Calculated properties

r²SCAN+rVV10 run on Al0.67Sc0.33N:Ga (8.33 cat%), layered hexagonal structure with the layers fixed flat, εxx = εyy = -2% referred to the wurtzite phase's (0001) plane, one SQS realization, Al28Sc16Ga4N48 finished: mean Bader charge of Al = 2.52 e, mean Bader charge of Sc = 1.84 e, mean Bader charge of Ga = 1.67 e, mean Bader charge of N = -2.22 e
r²SCAN+rVV10 run on Gd-substituted Al0.67Sc0.33N in the rocksalt structure (Gd cation-site fraction 4.17%), 0 GPa, Al30Sc16Gd2N48 quasirandom supercell, single configuration finished: mean Bader charge of Al = 2.52 e, mean Bader charge of Sc = 1.89 e, mean Bader charge of Gd = 1.86 e, mean Bader charge of N = -2.28 e